DFT results

DFT-r2SCAN run on YAgSb2 in P4/nmm, (001) surface, ending in half a plane of Sb over Y finished: surface energy = 0.70 J/m2
DFT-r2SCAN run on tetragonal Co3ZnGa2 in P4/mmm, (110)-oriented surface, top layer Co3ZnGa2, then Co3ZnGa2 finished: surface energy = 1.65 J/m2
DFT-r2SCAN run on Pt3Si in C2/m, (11-1) surface, ending in Pt over PtSi finished: surface energy = 1.59 J/m2
r2SCAN+U run on orthorhombic RbBaMnO4 in Pnma, (210)-oriented surface, top layer O, then O finished: surface energy = 0.49 J/m2
r2SCAN+U run on trirutile cobalt(II) tantalate, (100)-oriented surface, top layer 3 O, then CoTa2 finished: surface energy = 1.26 J/m2
DFT-r2SCAN run on triclinic Zr6CuO in P-1, (010)-oriented surface, top layer half a plane of O, then Zr finished: surface energy = 1.68 J/m2
r2SCAN+rVV10 run on RbGdSe2 in R-3m, (10-11) surface, ending in half a plane of Rb over Se finished: surface energy = 0.62 J/m2
DFT-r2SCAN run on hexagonal Y4AlN3 in P63/mmc, (10-10)-oriented surface, top layer Y2AlN2, then Y4N2 finished: surface energy = 1.65 J/m2